First-principles data

* Sn8Pd40NbY7 (I4/mmm): r2SCAN E_f -0.68 eV/atom